LiBC (P6₃/mmc) by r2SCAN+rVV10 → shear modulus G 141.5 GPa, modulus of elasticity 328 GPa
EuYB2O6 (Fm-3m) by r2SCAN meta-GGA → shear modulus G 137 GPa, modulus of elasticity 350 GPa
Lu₃TlN (Pm-3m) by r2SCAN meta-GGA → shear modulus G 76.4 GPa, modulus of elasticity 184 GPa
BaPdSi₃ (I4mm) by r2SCAN meta-GGA → shear modulus G 47 GPa, modulus of elasticity 119 GPa
LuAgIn (P-62m) by r2SCAN meta-GGA → shear modulus G 42 GPa, modulus of elasticity 108 GPa
Sr2CuWO6 (I4/m) by r2SCAN meta-GGA → shear modulus G 60 GPa, modulus of elasticity 158 GPa
RbLaTiO₄ (P4/nmm) by r2SCAN+rVV10 → shear modulus G 45 GPa, modulus of elasticity 117 GPa
LiIrZn₂ (Fm-3m) by r2SCAN meta-GGA → shear modulus G 45 GPa, modulus of elasticity 121 GPa
NaNO₂ (C2/c) by r2SCAN meta-GGA → shear modulus G 12.4 GPa, modulus of elasticity 33 GPa
TaMoN₂ (P6₃/mmc) by r2SCAN meta-GGA → shear modulus G 260 GPa, modulus of elasticity 628 GPa
LuZnAl (P6₃mc) by r2SCAN meta-GGA → shear modulus G 68.6 GPa, modulus of elasticity 161 GPa
Ac2NCl3 (Ibam) by r2SCAN+rVV10 → shear modulus G 17 GPa, modulus of elasticity 44 GPa